Computed values

bare β-Ga2O3(010), O atom (in CHO2; bonded to C, and to Ga of the surface; one of 2 alike) of reacted HCOOH (split into CHO2 (on Ga) and H (on O)), coverage 0.73 per nm² | HSE06 ΔSCF on r2SCAN+rVV10 geometries (remark: not checked against measurements; the surface is metastable, as it has a lower form; other products may be lower) | core-level O 1s binding-energy shift (relative to O bonded to C in gaseous HCOOH) 0.01 eV
α-cristobalite SiO2(101) with 4.9 single silanols per nm², O atom (in C4H10InO3; bonded to O and C) of the adsorbed product of the step O-InEt2* + O3 → O-InEt(OOOEt)* (earlier: InEt3 binds at O-H and loses Et as C2H6), coverage 0.61 per nm² | PBEsol ΔSCF on r2SCAN+rVV10 geometries (remark: not checked against measurements; the product may have lower forms) | core-level O 1s binding-energy shift (relative to O bonded to O in gaseous O3) -2.39 eV
amorphous Ga-Zn oxide (Ga:Zn = 2:1), O atom (neighbours Ga at 1.81 Å (which has 4 O), Ga at 1.86 Å (4 O), Zn at 1.91 Å (4 O)), defect-free, quenched sample 7 | LAK ΔSCF on r2SCAN geometries (remark: not checked against measurements; a learned potential made the glass) | core-level O 1s binding-energy shift (relative to its element's mean in the defect-free film) 0.69 eV
amorphous Al2O3/amorphous In3GaZn2O8 heterostructure, O atom (bonded to 3 Al at 1.78 to 1.94 Å; 2.2 Å from the defect's centre; 5.3 Å into the amorphous Al2O3 from the other interface) at an O vacancy (charge +2; 5.2 Å into the amorphous Al2O3 from the interface) in a stack | r2SCAN ΔSCF on HSE06 geometries (remark: atoms' shifts narrowly missed their lab check; one small model of the interface; includes a wider rearrangement of the stack) | core-level O 1s binding-energy shift (relative to the same atom without the defect) 1.09 eV
clean (100) surface of germanium with p(2×2) ordering of buckled dimers, O atom (bonded to Mo) of intact adsorbed MoOCl4, coverage 0.78 per nm² | PBEsol ΔSCF on r2SCAN+rVV10 geometries (remark: not checked against measurements; at best metastable, as a reacted form is lower; less sure, as electrons probably drifted into a level that the hole pulls down) | core-level O 1s binding-energy shift (relative to O bonded to Mo in gaseous MoOCl4) -2.46 eV
HfO2/SiO2/Si(001), O atom (bonded to 3 Hf at 2.04 to 2.16 Å; 2.2 Å from the defect's centre; 4.5 Å into the amorphous HfO2 from the SiO2/HfO2 interface nearest the channel's lower face) at an O vacancy (charge 0; 4.5 Å into the amorphous HfO2 from the SiO2/HfO2 interface nearest the channel's upper face) in a stack | PBEsol ΔSCF on HSE06 geometries (remark: atoms' shifts narrowly missed their lab check; one small model of the interface; without the defect, a final state kept from drawing electrons into an empty level; a final state kept from drawing electrons into an empty level) | core-level O 1s binding-energy shift (relative to the same atom without the defect) -0.11 eV | initial-state part of the O 1s shift (relative to the same atom without the defect) -0.02 eV | final-state (screening) part of the O 1s shift (relative to the same atom without the defect) -0.09 eV
hexagonal La2O3 (P-3m1), vanadium (V, which isn't a vacancy) on La's site, charge +2, atom: O with 1 V at 1.72 Å and 3 La at 2.68 to 2.95 Å, 1.7 Å from the defect | r2SCAN ΔSCF (remark: such values missed their lab check) | core-level O 1s binding-energy shift (relative to the same site in the perfect crystal) 1.72 eV | core-level O 1s binding-energy shift (relative to the mean over O's sites in the perfect crystal) 1.86 eV | initial-state part of the O 1s shift (relative to the same site in the perfect crystal) 1.91 eV | final-state (screening) part of the O 1s shift (relative to the same site in the perfect crystal) -0.19 eV
amorphous Al2O3/amorphous InGaZn4O7 heterostructure, O atom (bonded to 3 Al at 1.83 Å; 2.5 Å from the defect's centre; 5.0 Å into the amorphous Al2O3 from the interface) at an O vacancy with added N (charge -1; 5.3 Å into the amorphous Al2O3 from the interface) in a stack | PBEsol ΔSCF on HSE06 geometries (remark: atoms' shifts narrowly missed their lab check; one small model of the interface) | core-level O 1s binding-energy shift (relative to the mean line inside the amorphous Al2O3 without the defect) -1.46 eV | initial-state part of the O 1s shift (relative to the mean line inside the amorphous Al2O3 without the defect) -1.42 eV | final-state (screening) part of the O 1s shift (relative to the mean line inside the amorphous Al2O3 without the defect) -0.04 eV
a-InGaZnO (In:Ga:Zn = 4:1:1), O atom (of a hydroxyl; neighbours Zn at 2.06 Å (which has 4 O), Zn at 2.15 Å (4 O), In at 2.25 Å (6 O); H at 0.973 Å; 0.97 Å from the defect) at interstitial H (charge +1; as a hydroxyl; nearest metals Zn at 2.4 Å, Zn at 2.5 Å, In at 2.6 Å, Ga at 2.6 Å and Ga at 2.8 Å) | HSE06 ΔSCF on r2SCAN geometries (remark: a learned potential made the glass; without the cell's charged background, about 0.2 eV higher per unit of positive charge) | core-level O 1s binding-energy shift (relative to its element's mean in the defect-free film) 2.00 eV
adsorbate-free 4H-SiC(11-20) surface, O atom (bonded to H and C) of intact adsorbed acetic acid, coverage 0.93 per nm² | HSE06 ΔSCF on r2SCAN+rVV10 geometries (remark: not checked against measurements; at best metastable, as a reacted form is lower) | core-level O 1s binding-energy shift (relative to O bonded to H and C in gaseous AcOH) -2.26 eV
a-InGaZnO (In:Ga:Zn = 2:1:3), O atom (of a hydroxyl; neighbours Zn at 2.00 Å (which has 4 O), In at 2.16 Å (6 O), In at 2.29 Å (5 O); H at 1.010 Å; 1.01 Å from the defect) at interstitial H (charge -1; as a hydroxyl; nearest metals Zn at 2.5 Å, Zn at 2.6 Å, Zn at 2.6 Å, Ga at 2.7 Å and In at 2.7 Å) | LAK ΔSCF on r2SCAN geometries (remark: a learned potential made the glass; it may ionize in a larger cell; metals trap two of the electrons, and in HSE06 such forms are almost never as stable as charge +1; without the cell's charged background, about 0.2 eV higher per unit of positive charge) | core-level O 1s binding-energy shift (relative to its element's mean in the defect-free film) 0.41 eV
amorphous indium zinc oxide with an atomic In:Zn ratio of 1:2, O atom (of a hydroxyl; neighbours Zn at 1.98 Å (which has 4 O), Zn at 2.07 Å (4 O), Zn at 2.08 Å (4 O); H at 1.003 Å; 1.0 Å from the defect) at interstitial H (charge -1; as a hydroxyl; nearest metals Zn at 2.2 Å, Zn at 2.4 Å, Zn at 2.5 Å, Zn at 2.5 Å and Zn at 2.6 Å) | r2SCAN ΔSCF (remark: a learned potential made the glass; it may ionize in a larger cell; metals trap two of the electrons, and in HSE06 such forms are almost never as stable as charge +1; includes a lasting rearrangement of the glass; without the cell's charged background, about 0.2 eV higher per unit of positive charge) | core-level O 1s binding-energy shift (relative to its element's mean in the defect-free film) 1.55 eV
ZrO2(-111) (monoclinic, clean surface), O atom (in ClOS; bonded to S, and to Zr of the surface) of reacted SOCl2 (split into ClOS (on O and Zr) and Cl (on Zr)), coverage 0.75 per nm² | PBEsol ΔSCF on r2SCAN+rVV10 geometries (remark: not checked against measurements; other products may be lower) | core-level O 1s binding-energy shift (relative to O bonded to S in gaseous SOCl2) -1.62 eV
m-HfO2(001) between two TaN(001) contacts, O atom (bonded to 2 Hf at 1.89 to 2.12 Å and 1 Ta at 2.22 Å; 3.1 Å from the defect's centre; 2.0 Å into the monoclinic HfO2(001) from the electrode's outer plane) at Cl on O's site (2.2 Å into the monoclinic HfO2(001) from the electrode's outer plane) in a stack | r2SCAN ΔSCF (remark: atoms' shifts narrowly missed their lab check; one small model of the interface; the stack has a lower, rebuilt form; the shift's zero is unsure by a few tenths of an eV) | core-level O 1s binding-energy shift (relative to the mean line 3 to 5.5 Å from the metal in the monoclinic HfO2(001) without the defect) 0.05 eV
Si-terminated bare CoSi2(111) surface (outermost trilayer Si-Co-Si), O atom (in Cl2OW; bonded to W, and to Si and Co of the surface) of reacted WOCl4 (split into Cl2OW (on Co and Si), Cl (on Si) and Cl (on Co and Si)), coverage 0.91 per nm² | r2SCAN ΔSCF on r2SCAN+rVV10 geometries (remark: not checked against measurements; other products may be lower) | core-level O 1s binding-energy shift (relative to O bonded to W in gaseous WOCl4, after adding the adsorbate-free surface's work function) -2.78 eV | initial-state part of the O 1s shift (relative to O bonded to W in gaseous WOCl4, after adding the adsorbate-free surface's work function) -0.81 eV | final-state (screening) part of the O 1s shift (relative to O bonded to W in gaseous WOCl4, after adding the adsorbate-free surface's work function) -1.97 eV
a-SiO2/β-Ga2O3(-201), O atom (bonded to 3 Si at 1.77 to 1.79 Å; 4.8 Å from the defect's centre; 4.2 Å into the amorphous SiO2 from the interface) at an O vacancy (charge +2; 1.3 Å into the amorphous SiO2 from the interface) in a stack | HSE06 ΔSCF (remark: atoms' shifts narrowly missed their lab check; one small model of the interface; includes a wider rearrangement of the stack; atoms move off their sites) | core-level O 1s binding-energy shift (relative to the same atom without the defect) 2.56 eV
amorphous In-Ga oxide (In:Ga = 1:5), O atom (neighbours Ga at 1.88 Å (which has 4 O), Ga at 1.88 Å (4 O), Ga at 1.94 Å (4 O); 2.22 Å from the defect) at an O vacancy (charge +2; the missing O was bonded to 2 In and 2 Ga; nearest metals Ga at 1.7 Å, Ga at 2.2 Å, In at 2.5 Å, In at 2.9 Å and Ga at 3.1 Å) | HSE06 ΔSCF on r2SCAN geometries (remark: not checked against measurements; a learned potential made the glass; includes a lasting rearrangement of the glass; without the cell's charged background, about 0.2 eV higher per unit of positive charge) | core-level O 1s binding-energy shift (relative to its element's mean in the defect-free film) 1.12 eV
zircon-type hafnium(IV) silicate, (Ti_Hf–V_O) defect complex, charge +2, atom: O with 2 Si at 1.65 to 1.76 Å and 1 Hf at 2.29 Å, 4.2 Å from the defect | PBEsol ΔSCF on r2SCAN geometries (remark: such values missed their lab check) | core-level O 1s binding-energy shift (relative to the perfect crystal) 1.63 eV
interface model of orthorhombic Hf0.5Zr0.5O2(100) on a-SiO2, O atom (bonded to 2 Zr at 2.11 to 2.41 Å and 2 Hf at 2.16 to 2.27 Å; 2.2 Å from the defect's centre; 5.1 Å into the orthorhombic Hf0.5Zr0.5O2 from the interface) at an O vacancy (charge +2; 5.9 Å into the orthorhombic Hf0.5Zr0.5O2 from the interface) in a stack | HSE06 ΔSCF (remark: atoms' shifts narrowly missed their lab check; one small model of the interface; the alloy is an ordered stand-in) | core-level O 1s binding-energy shift (relative to the same atom without the defect) 0.59 eV
HfO2/SiO2 on strained Si0.75Ge0.25(001) lattice-matched in plane to Si, O atom (bonded to 2 Si at 1.62 Å with an angle of 148°; 3.3 Å from the defect's centre; 2.5 Å into the amorphous SiO2 from the Si0.75Ge0.25/SiO2 interface at the channel's upper face) at a Si dangling bond (backed by one Ge, one O and one Si) with added NH2 (charge 0; 0.3 Å into the amorphous SiO2 from the Si0.75Ge0.25/SiO2 interface at the channel's upper face) in a stack | r2SCAN ΔSCF on HSE06 geometries (remark: atoms' shifts narrowly missed their lab check; one small model of the interface; the alloy is an ordered stand-in) | core-level O 1s binding-energy shift (relative to the same atom without the defect) 0.09 eV
amorphous phase of InGaZnO4 (3 K/ps quench), O atom (neighbours Ga at 1.82 Å (which has 4 O), Zn at 1.94 Å (4 O), In at 2.07 Å (5 O)), defect-free, quenched sample 6 | HSE06 ΔSCF on r2SCAN geometries (remark: not checked against measurements; a learned potential made the glass) | core-level O 1s binding-energy shift (relative to its element's mean in the defect-free film) -0.08 eV
Si(110), with one H on each top Si atom, O atom (bonded to 2 Si of the surface) of reacted N2O (split into N2 (with no bond to the surface) and O (on Si)), coverage 0.80 per nm² | r2SCAN ΔSCF on r2SCAN+rVV10 geometries (remark: not checked against measurements; other products may be lower) | core-level O 1s binding-energy shift (relative to O bonded to N in gaseous N2O) -5.85 eV | initial-state part of the O 1s shift (relative to O bonded to N in gaseous N2O) -2.60 eV | final-state (screening) part of the O 1s shift (relative to O bonded to N in gaseous N2O) -3.25 eV
amorphous Al2O3/amorphous InGaZnO4 heterostructure, O atom (bonded to 2 Al at 1.72 Å with an angle of 133°; 2.8 Å from the defect's centre; 2.1 Å into the amorphous Al2O3 from the interface) at an O vacancy with added N (charge -1; 1.8 Å into the amorphous Al2O3 from the interface) in a stack | r2SCAN ΔSCF on HSE06 geometries (remark: atoms' shifts narrowly missed their lab check; one small model of the interface) | core-level O 1s binding-energy shift (relative to the same atom without the defect) -0.64 eV
bare monoclinic HfO2(001), O atom (bonded to Ru, and to 2 Hf of the surface; one of 2 alike) of intact adsorbed RuO4, coverage 0.95 per nm² | PBEsol ΔSCF on r2SCAN+rVV10 geometries (remark: not checked against measurements; the surface is metastable, as it has a lower form; a bond of the surface opens) | core-level O 1s binding-energy shift (relative to O bonded to Ru in gaseous RuO4) -2.79 eV